r2SCAN+rVV10 run on Cu2MnBa2 in P3m1 finished: density = 4.99 g/cm³, cohesive energy = 3.17 eV/atom, states at Fermi level = 0.837 per eV per atom
r2SCAN run on Zr7MoN8 in Fm-3m finished: density = 7.44 g/cm³, energy above competing phases = 51 meV/atom, cohesive energy = 6.97 eV/atom, states at Fermi level = 0.31 per eV per atom
r2SCAN+U run on V13O16 in I-42m finished: density = 5.06 g/cm³, energy above competing phases = 6 meV/atom, states at Fermi level = 0.27 per eV per atom
r2SCAN run on WMn2Si in Fm-3m finished: density = 11.25 g/cm³, energy above competing phases = 127 meV/atom, cohesive energy = 4.91 eV/atom, states at Fermi level = 0.25 per eV per atom
r2SCAN run on wurtzite AlN in P63mc finished: density = 3.27 g/cm³, cohesive energy = 5.82 eV/atom; vs experiment: density 3.26 g/cm³ (2H), cohesive energy 1113 kJ/mol (heats of formation)
PBEsol run on BaSe3S4 in P3 finished: density = 3.90 g/cm³, energy above competing phases = 69 meV/atom
r2SCAN run on CdTa36Si17C18 in P-6m2 finished: density = 12.24 g/cm³, cohesive energy = 7.55 eV/atom, states at Fermi level = 0.28 per eV per atom
r2SCAN run on CaGd3Tb4N8 in I4/mmm finished: density = 8.66 g/cm³, energy above competing phases = 33 meV/atom, states at Fermi level = 0.28 per eV per atom